Computed values

| compound | system | theory | remark | contribution of the assigned motion to the band [%] |
|---|---|---|---|---|
| amorphous SiO2 with 4.1 OH per nm² | band of the twist of SiH2 bonded to two O (mixed with the symmetric Si-O stretch of O bonded to two Si; motion of the slab's own bonds; one mode per cell) at the reacting site after the step O-H* + O-SiH3* → (O)2SiH2* + H2 (earlier: SiH3(NiPr2) binds at O-H and loses NiPr2 as HNiPr2), 1.5 nm² cell | r2SCAN+rVV10 | one small patch, and a learned potential made the glass; the product may have lower forms; less sure, as it couples to atoms that were held | 49 |
| β-Si₃N₄(0001) with surface densities of 6.0 nm⁻² for NH₂ and 6.0 nm⁻² for NH | band of the twist of NH2 bonded to two Si (mixed with the Mo-N stretch of N bonded to Mo and Si; Si-N stretch of N bonded to Mo and Si; the lower in wavenumber of 2 such; one mode per cell) at the reacting site after the step N-MoF5* + NH3 → N-MoF4(NH2)* + HF (earlier: MoF6 binds at N-H and loses F as HF; one surface proton had also moved), slab model with a cell area of 1.5 nm² | r2SCAN+rVV10 | the product may have lower forms | 36 |
| (1̄11)-oriented monoclinic HfO₂ with a bare surface | band of the rock of CH3 bonded to N (mixed with the antisymmetric N-C stretch of CH3 bonded to N; skeletal bend at Hf bonded to N and six O; the 3rd highest in wavenumber of 3 such; one mode per cell) at the reacting site after the step SiMe3(NMe2) → SiMe3* + NMe2*, slab model with a cell area of 1.3 nm² | r2SCAN+rVV10 | the product may have lower forms | 53 |
| otherwise clean Si(001)-(2×1) surface | band of the Si-Si stretch of SiH2 bonded to two Si (mixed with the motion of the slab's own bonds; the lower in wavenumber of 2 such; one mode per cell) at the reacting site before the step SiH2* → Si* + H2(g) (bridging the two atoms of one dimer (Si and Si)), slab model with a cell area of 2.4 nm² | r2SCAN+rVV10 | less sure, as it couples to atoms that were held | 66 |
| amorphous Al2O3 with 7.2 OH per nm² | band of the bend of OH bonded to Al (the lower in wavenumber of 2 such; one mode per cell), 1.1 nm² cell | r2SCAN+rVV10 | one small patch, and a learned potential made the glass; less sure, as it couples to atoms that were held | 56 |
| Ge(001)-(2×1):H surface | band of the bend of GeH bonded to two Ge (mixed with the bend of H bonded to two Ge; the lower in wavenumber of 2 such; one mode per cell) at the reacting site after the step H* + H* → H2(g) (with both atoms from the first of two neighbouring top atoms that aren't dimerised (GeH-H and GeH-H); each site atom also has an outer H), slab model with a cell area of 2.6 nm² | r2SCAN+rVV10 | the product may have lower forms | 59 |
| AlN(101̄0) with all Al on-top sites singly occupied by NH₂ and all N on-top sites by H | band of the bend of NH bonded to Al and Hf (mixed with the rock of NH2 bonded to Al; the lower in wavenumber of 2 such; one mode per cell) at the reacting site after the step N-H* + Hf(NMe2)4 → N-Hf(NMe2)3* + HNMe2, slab model with a cell area of 0.9 nm² | r2SCAN+rVV10 | noisy force constants; the product may have lower forms | 40 |
| bare Ru(0001) | band of the rock of CH3 bonded to N (the highest in wavenumber of 3 such; one mode per cell) at the reacting site before the step NMe2* + H* → HNMe2 (earlier: HNMe2 dissociates at a bond to H), 1.0 nm² cell | r2SCAN+rVV10 | - | 71 |